Crystal  Space group  Functional  Cell volume per atom [Å³/atom]
Pb$_3$SnS$_3$Se  Pmmm  PET-OMAD-S (machine-learned potential)  25.9